compound & space group & theory & bulk elastic modulus [GPa] \\
\hline
SrScIr2Ga2 & P-3m1 & PBEsol & 87 \\